DFT results

According to HSE06 hybrid DFT, C on Si's site with added H near the interface of nitrided SiO2 on 4H-SiC(11-20) (6.8 Å on the 4H-SiC side of interface 1) (remark: one site in one model) has a total spin moment in charge state -1 of 0.00 Bohr magnetons. According to HSE06 hybrid DFT, a Ga vacancy near the interface of Al2O3 on As-terminated In0.5Ga0.5As(001) (2.4 Å into the In0.5Ga0.5As from interface 1, the upper As-terminated (001) face of In0.5Ga0.5As against Al2O3, at a site bonded to 4 As) (remark: one site in one model) has a total spin moment in charge state -3 of 0.00 Bohr magnetons and a smallest As-As interatomic distance across the vacant site (charge state -3) of 2.45 Å. According to HSE06 hybrid DFT, an O vacancy with added 2 F near the interface of amorphous HfO2 on amorphous SiO2 (2.0 Å into the amorphous HfO2 from interface 1) (remark: one site in one model) has a total spin moment in charge state +2 of 0.00 Bohr magnetons. At the HSE06 hybrid DFT level, C on Te's site beside a vacancy of Te across the layer in free-standing monolayer 2H-MoTe2 (remark: such sites, shapes and spins missed their lab check) shows a total magnetic moment (spin only) in charge state +1 of 1 Bohr magnetons, a d(C–Mo) to the nearest neighbour at q = +1 of 1.92 Å, a Bader charge on C (q = +1) of -1.27 e, a total magnetic moment (spin only) in charge state 0 of 0.0 Bohr magnetons, a d(C–Mo) to the nearest neighbour at q = 0 of 1.95 Å and a Bader charge on C (q = 0) of -1.24 e. At the HSE06 hybrid DFT level, the N_Si–H complex near the Si(001)/HfO2 interface (in the silicon, 2.1 Å away from interface 1 with HfO2, top (001) face) (remark: one site in one model; its depth differs with its charge) shows a total spin moment in charge state +1 of 1 Bohr magnetons and a Hirshfeld spin moment of the Si atom carrying the most spin, charge state +1 of 0.12 Bohr magnetons. According to HSE06 hybrid DFT, an O vacancy with added OH near the interface of SiO2 on Si(001) (model 2) (at a depth of 0.8 Å in the Si from interface 1) (remark: one site in one model) has a total spin moment in charge state -1 of 0.00 Bohr magnetons.